First-principles data

compound, space group, case, functional, remark, result
monoclinic HfO2, P21/c, "interstitial F, net spin 2 μB at charge +1 and 1 μB at charge 0, in a metastable form at charge +1", DD-r2SCAN, the same atoms are lower as another defect; such values missed their lab check, "accepting-mode phonon energy ħΩ for charge state +1, along the +1/0 configuration coordinate 25 meV; E(q = 0, Req of q = +1) − E(q = 0, Req of q = 0) 1.34 eV; SHR in charge state 0, from the geometry of charge state +1 42; accepting-mode phonon energy ħΩ for charge state 0, along the +1/0 configuration coordinate 27 meV; emission linewidth at 0 K for electron capture by the +1 charge state 0.53 eV"
tetragonal perovskite BaTiO3, -, ruthenium substituting for barium (RuBa), G0W0@r2SCAN + r2SCAN relaxation energies, the perfect host is probably unstable at 0 K; less sure for a partly filled d or f shell; the host's gap is unsure; not converged with the cell's size; not checked against measurements, (0/+) level relative to the valence band maximum 2.25 eV
one oxygen atom incorporated on the silicon sublattice in the outermost plane of the silicon-terminated (10-12) face of NbSi2, -, off-site relaxation of O, BEEF-vdW on rescaled rev-vdW-DF2 geometries, the same calculation in rev-vdW-DF2 missed its lab check on pure metals, ΔE for host + H2O(g) → host with O replacing one Si + H2(g) + Si(s) -0.40 eV; segregation energy ΔE_seg referenced to a like site 4.1 Å beneath the surface (negative values favour this site) -3.26 eV
reaction HBr + W(O)2(OH)(OW(O)2(OH)) → W(O)2Br(OH) + W(O)2(OH)2 in aqueous solution, -, "1 M in pure H2O, no dissociation, no explicit solvent waters", ωB97M-V/C-PCM//B3LYP-D4, checked against only a few measurements, Gibbs free energy of reaction at 25 °C -12.6 kJ mol⁻¹
an isolated pair of neutral F and Ba atoms, -, "lowest electronic state found, the interaction energy over the bare nuclei's repulsion", scalar-relativistic r2SCAN, not checked against measurements, interatomic screening function at 0.5 Å separation 0.0660; interatomic screening function at 0.6 Å separation 0.0458; interatomic screening function at 0.7 Å separation 0.0329; interatomic screening function at 0.8 Å separation 0.0230; interatomic screening function at 0.9 Å separation 0.0154; interatomic screening function at 1 Å separation 0.0100
polar orthorhombic (Pca21) HfO2 with Ce on 6.25% of the cation sites, -, "clamped to the polar phase's (001) plane at -1% biaxial strain, in its own lowest orientation, one quasi-random Hf30Ce2O64 cell", HSE06 on r2SCAN+rVV10 geometries, not checked against measurements, "HOMO energy relative to the polar Pca2_1 film, anion-aligned 0.00 eV; CBO with respect to the polar Pca21 film, aligned at the anions 0.00 eV"
non-crystalline In–Ga–Zn oxide with [In]:[Ga]:[Zn] = 1:1:4, -, "O atom (bonded to 1 In, 1 Ga and 1 Zn; 3.03 Å from the defect) at an O vacancy holding two H (charge 0; as two H on metals; the missing O was bonded to 2 Ga and 1 Zn; nearest metals Zn at 1.9 Å, Ga at 1.9 Å, Ga at 2.1 Å, Ga at 3.0 Å and Ga at 3.1 Å)", DFT-r2SCAN, such values missed their lab check; a learned potential made the glass; includes a lasting rearrangement of the glass, electric quadrupole coupling constant C_Q of the O-17 nucleus 5.64 MHz; asymmetry parameter η of the electric field gradient tensor 0.13
Ir(111) with a quarter monolayer of O adsorbed at fcc hollows in a (2×2) pattern, -, "surface Ir atom (bonded to H and 9 Ir; 1.2 Å below the adsorbate-free surface's top heavy atom) beside reacted SiH4 (split into SiH2 (on Ir and O) and 2 × H (on Ir)), at a coverage of 0.98/nm²", r2SCAN+rVV10, other products may be lower, d(Ir–H) 1.85 Å; lower end of the Ir–Ir bond-length range 2.67 Å; maximum bond distance r_max(Ir–Ir) 2.78 Å